Computed values

[r2SCAN+rVV10] C₈H₁₀CdK₂N₂ (C2/c): number of 3p electrons per potassium atom in filled states = 6.0, VBM-referenced center of mass of the occupied K 3p partial DOS = -11.40 eV, number of 4d electrons per cadmium atom in filled states = 9.9, VBM-referenced center of mass of the occupied Cd 4d partial DOS = -6.14 eV, number of 2p electrons per carbon atom in filled states = 3.1, VBM-referenced center of mass of the occupied C 2p partial DOS = -1.76 eV
[r2SCAN] Ga₃Sc₁₀Ge₃ (P6̄2m): number of 4s electrons per germanium atom in filled states = 1.4, barycentre of the filled part of the Ge 4s band referenced to the Fermi energy = -8.57 eV, number of 4p electrons per germanium atom in filled states = 3.4, barycentre of the filled part of the Ge 4p band referenced to the Fermi energy = -2.33 eV
[r2SCAN+U] VOF₂ (vanadyl difluoride) (Cc): number of 3d electrons per vanadium atom in filled states = 2.9, VBM-referenced center of mass of the occupied V 3d partial DOS = -3.28 eV, number of 2p electrons per oxygen atom in filled states = 4.6, VBM-referenced center of mass of the occupied O 2p partial DOS = -3.23 eV, number of 2p electrons per fluorine atom in filled states = 5.6, VBM-referenced center of mass of the occupied F 2p partial DOS = -4.66 eV
[r2SCAN] Sn₇Mg₁₂Sr₂ (P3̄): number of 5s electrons per tin atom in filled states = 1.7, barycentre of the filled part of the Sn 5s band referenced to the Fermi energy = -7.70 eV, number of 5p electrons per tin atom in filled states = 4.5, barycentre of the filled part of the Sn 5p band referenced to the Fermi energy = -2.38 eV
[r2SCAN] ZnBa₂TeO₆ (R3̄m): number of 5p electrons per barium atom in filled states = 5.9, VBM-referenced center of mass of the occupied Ba 5p partial DOS = -10.60 eV, number of 3d electrons per zinc atom in filled states = 9.9, VBM-referenced center of mass of the occupied Zn 3d partial DOS = -4.52 eV, number of 5s electrons per tellurium atom in filled states = 0.7, VBM-referenced center of mass of the occupied Te 5s partial DOS = -9.07 eV
[r2SCAN] W₂As₃ (C2/m): number of 5d electrons per tungsten atom in filled states = 5.1, barycentre of the filled part of the W 5d band referenced to the Fermi energy = -3.03 eV, number of 4s electrons per arsenic atom in filled states = 1.6, barycentre of the filled part of the As 4s band referenced to the Fermi energy = -11.58 eV, number of 4p electrons per arsenic atom in filled states = 3.4, barycentre of the filled part of the As 4p band referenced to the Fermi energy = -3.98 eV
[r2SCAN] Be₂CeNaH₈ (R3̄): number of 5d electrons per cerium atom in filled states = 1.7, VBM-referenced center of mass of the occupied Ce 5d partial DOS = -4.24 eV, number of 4f electrons per cerium atom in filled states = 1.2, VBM-referenced center of mass of the occupied Ce 4f partial DOS = -0.30 eV, number of 1s electrons per hydrogen atom in filled states = 1.1, VBM-referenced center of mass of the occupied H 1s partial DOS = -4.04 eV
[r2SCAN] Rh₂Y₅Te (I4/mcm): number of 5p electrons per tellurium atom in filled states = 4.5, barycentre of the filled part of the Te 5p band referenced to the Fermi energy = -4.42 eV